Ba3Si2B6O16 [P-1] by r2SCAN → electrons per atom (filled shells, O 2p) 5.1, band centre from the valence band top (filled shells, O 2p) -3.05 eV
TaIrCuAl [F-43m] by r2SCAN → electrons per atom (filled shells, Ta 5d) 4.1, band centre from the valence band top (filled shells, Ta 5d) -3.18 eV, electrons per atom (filled shells, Ir 5d) 8.0, band centre from the valence band top (filled shells, Ir 5d) -3.71 eV, electrons per atom (filled shells, Cu 3d) 9.7, band centre from the valence band top (filled shells, Cu 3d) -3.36 eV
K3Ba2RuO6 [C2/m] by r2SCAN → electrons per atom (filled shells, K 3p) 5.9, band centre from the valence band top (filled shells, K 3p) -13.57 eV, electrons per atom (filled shells, Ba 5p) 5.8, band centre from the valence band top (filled shells, Ba 5p) -11.47 eV, electrons per atom (filled shells, Ru 4d) 5.6, band centre from the valence band top (filled shells, Ru 4d) -3.75 eV
C14H20N2O2S [P21] by r2SCAN+rVV10 → electrons per atom (filled shells, N 2p) 4.0, band centre from the valence band top (filled shells, N 2p) -4.18 eV, electrons per atom (filled shells, S 3p) 1.5, band centre from the valence band top (filled shells, S 3p) -6.92 eV
NaAgAu2Br6 [P1] by r2SCAN+rVV10 → electrons per atom (filled shells, Ag 4d) 9.8, band centre from the valence band top (filled shells, Ag 4d) -3.16 eV, electrons per atom (filled shells, Au 5d) 9.5, band centre from the valence band top (filled shells, Au 5d) -3.70 eV, electrons per atom (filled shells, Br 4p) 5.4, band centre from the valence band top (filled shells, Br 4p) -2.86 eV
Co2Ga2Sn [P-3m1] by r2SCAN → electrons per atom (filled shells, Sn 5s) 1.3, band centre from the Fermi level (filled shells, Sn 5s) -8.23 eV, electrons per atom (filled shells, Sn 5p) 2.6, band centre from the Fermi level (filled shells, Sn 5p) -4.16 eV
K7O2ICl2 [I4/mmm] by r2SCAN+rVV10 → electrons per atom (filled shells, K 3p) 6.0, band centre from the valence band top (filled shells, K 3p) -14.13 eV, electrons per atom (filled shells, O 2p) 5.4, band centre from the valence band top (filled shells, O 2p) -0.52 eV, electrons per atom (filled shells, I 5p) 5.6, band centre from the valence band top (filled shells, I 5p) -3.79 eV
Sc12MoC7 [R-3] by r2SCAN → electrons per atom (filled shells, Sc 3d) 1.8, band centre from the Fermi level (filled shells, Sc 3d) -1.79 eV, electrons per atom (filled shells, Mo 4d) 4.8, electrons per atom (filled shells, C 2p) 3.4, band centre from the Fermi level (filled shells, C 2p) -2.49 eV
RaCo2(AsO4)2 [R-3] by r2SCAN+U → electrons per atom (filled shells, O 2p) 5.1, band centre from the valence band top (filled shells, O 2p) -3.39 eV
Sr2RhPd4Sn3 [P-4m2] by r2SCAN → electrons per atom (filled shells, Rh 4d) 8.5, band centre from the Fermi level (filled shells, Rh 4d) -1.60 eV, electrons per atom (filled shells, Pd 4d) 9.4, band centre from the Fermi level (filled shells, Pd 4d) -3.24 eV, electrons per atom (filled shells, Sn 5s) 1.5, band centre from the Fermi level (filled shells, Sn 5s) -7.68 eV
Y3Co7Ga2 [R-3m] by r2SCAN → electrons per atom (filled shells, Ga 4p) 2.5, band centre from the Fermi level (filled shells, Ga 4p) -3.45 eV
Rb2FeNpO6 [Fm-3m] by r2SCAN+U → electrons per atom (filled shells, Np 5f) 3.5, band centre from the valence band top (filled shells, Np 5f) -2.29 eV, electrons per atom (filled shells, O 2p) 4.8, band centre from the valence band top (filled shells, O 2p) -2.12 eV
La2AsSe [R-3m] by r2SCAN+rVV10 → electrons per atom (filled shells, La 5d) 2.0, electrons per atom (filled shells, La 4f) 0.2, band centre from the Fermi level (filled shells, La 4f) -2.35 eV, electrons per atom (filled shells, As 4s) 1.5, band centre from the Fermi level (filled shells, As 4s) -10.59 eV, electrons per atom (filled shells, As 4p) 3.7
Ni8In2P [P4/mmm] by r2SCAN → electrons per atom (filled shells, Ni 3d) 8.9, band centre from the Fermi level (filled shells, Ni 3d) -1.72 eV, electrons per atom (filled shells, In 5s) 1.3, band centre from the Fermi level (filled shells, In 5s) -6.72 eV, electrons per atom (filled shells, In 5p) 2.5, band centre from the Fermi level (filled shells, In 5p) -3.87 eV
Mg13Pt2 [P-1] by r2SCAN → electrons per atom (filled shells, Pt 5d) 9.5, band centre from the Fermi level (filled shells, Pt 5d) -3.59 eV
Ca2GaTaO6 [C2/m] by r2SCAN → electrons per atom (filled shells, Ga 4s) 0.5, band centre from the valence band top (filled shells, Ga 4s) -6.01 eV, electrons per atom (filled shells, Ga 4p) 0.7, band centre from the valence band top (filled shells, Ga 4p) -3.83 eV, electrons per atom (filled shells, Ta 5d) 2.4, band centre from the valence band top (filled shells, Ta 5d) -3.50 eV
Cu2AgGa [Pmmn] by r2SCAN → electrons per atom (filled shells, Cu 3d) 9.8, band centre from the Fermi level (filled shells, Cu 3d) -3.09 eV, electrons per atom (filled shells, Ag 4d) 9.8, band centre from the Fermi level (filled shells, Ag 4d) -5.48 eV, electrons per atom (filled shells, Ga 4s) 1.4, band centre from the Fermi level (filled shells, Ga 4s) -6.96 eV
Laves phase U2Fe3Ge by r2SCAN → electrons per atom (filled shells, U 6d) 3.1, band centre from the Fermi level (filled shells, U 6d) -2.89 eV, electrons per atom (filled shells, U 5f) 3.0, band centre from the Fermi level (filled shells, U 5f) -1.13 eV, electrons per atom (filled shells, Fe 3d) 6.7, band centre from the Fermi level (filled shells, Fe 3d) -2.62 eV
CuNbS3 [Pnma] by r2SCAN → electrons per atom (filled shells, Cu 3d) 9.6, band centre from the valence band top (filled shells, Cu 3d) -2.58 eV, electrons per atom (filled shells, Nb 4d) 3.9, electrons per atom (filled shells, S 3p) 4.5, band centre from the valence band top (filled shells, S 3p) -3.16 eV
Pd9BiSb2 [P4/mmm] by r2SCAN → electrons per atom (filled shells, Sb 5s) 1.6, band centre from the Fermi level (filled shells, Sb 5s) -10.16 eV, electrons per atom (filled shells, Sb 5p) 3.1, band centre from the Fermi level (filled shells, Sb 5p) -5.01 eV
TiBi [P63/mmc] by r2SCAN → electrons per atom (filled shells, Ti 3d) 2.9, band centre from the Fermi level (filled shells, Ti 3d) -1.63 eV, electrons per atom (filled shells, Bi 6s) 1.7, band centre from the Fermi level (filled shells, Bi 6s) -11.31 eV, electrons per atom (filled shells, Bi 6p) 3.8, band centre from the Fermi level (filled shells, Bi 6p) -2.93 eV
ScCrZn4 [F-43m] by r2SCAN → electrons per atom (filled shells, Sc 3d) 2.2, band centre from the Fermi level (filled shells, Sc 3d) -2.15 eV, electrons per atom (filled shells, Cr 3d) 5.2, band centre from the Fermi level (filled shells, Cr 3d) -2.25 eV, electrons per atom (filled shells, Zn 3d) 10, band centre from the Fermi level (filled shells, Zn 3d) -7.94 eV
LiCaBi [Pnma] by r2SCAN+rVV10 → electrons per atom (filled shells, Bi 6s) 1.8, band centre from the valence band top (filled shells, Bi 6s) -10.63 eV, electrons per atom (filled shells, Bi 6p) 4.9, band centre from the valence band top (filled shells, Bi 6p) -2.08 eV
Pd9Au2Sb [P4/mmm] by r2SCAN → electrons per atom (filled shells, Pd 4d) 9.4, band centre from the Fermi level (filled shells, Pd 4d) -2.46 eV, electrons per atom (filled shells, Au 5d) 9.7, band centre from the Fermi level (filled shells, Au 5d) -4.04 eV, electrons per atom (filled shells, Sb 5s) 1.6, band centre from the Fermi level (filled shells, Sb 5s) -10.14 eV
K2NaH2IO6·4H2O [P-1] by r2SCAN+rVV10 → electrons per atom (filled shells, O 2p) 5.0, band centre from the valence band top (filled shells, O 2p) -2.66 eV
Cs6OCl4 [R-3c] by r2SCAN+rVV10 → electrons per atom (filled shells, Cs 5p) 6.0, band centre from the valence band top (filled shells, Cs 5p) -8.64 eV, electrons per atom (filled shells, O 2p) 5.5, band centre from the valence band top (filled shells, O 2p) -0.06 eV, electrons per atom (filled shells, Cl 3p) 5.8, band centre from the valence band top (filled shells, Cl 3p) -3.30 eV
AcMg4In2 [R-3m] by r2SCAN → electrons per atom (filled shells, Ac 6d) 2.4, band centre from the Fermi level (filled shells, Ac 6d) -1.91 eV, electrons per atom (filled shells, Ac 5f) 0.3, band centre from the Fermi level (filled shells, Ac 5f) -2.25 eV, electrons per atom (filled shells, In 5s) 1.4, band centre from the Fermi level (filled shells, In 5s) -5.81 eV
ZrAgIn [P-6m2] by r2SCAN → electrons per atom (filled shells, In 5p) 2.7, band centre from the Fermi level (filled shells, In 5p) -2.55 eV
Y8Ag2In [C2/m] by r2SCAN → electrons per atom (filled shells, In 5p) 2.6, band centre from the Fermi level (filled shells, In 5p) -1.81 eV
PdAgSb4 [P21/c] by r2SCAN → electrons per atom (filled shells, Pd 4d) 9.2, band centre from the Fermi level (filled shells, Pd 4d) -3.86 eV, electrons per atom (filled shells, Ag 4d) 9.7, band centre from the Fermi level (filled shells, Ag 4d) -5.52 eV, electrons per atom (filled shells, Sb 5s) 1.8, band centre from the Fermi level (filled shells, Sb 5s) -9.25 eV
RbAuZrTe3 [P21/m] by r2SCAN+rVV10 → electrons per atom (filled shells, Te 5s) 1.8, band centre from the valence band top (filled shells, Te 5s) -11.44 eV, electrons per atom (filled shells, Te 5p) 4.6, band centre from the valence band top (filled shells, Te 5p) -2.85 eV
Y5NiSb2 [Pnma] by r2SCAN+rVV10 → electrons per atom (filled shells, Sb 5p) 3.9, band centre from the Fermi level (filled shells, Sb 5p) -3.17 eV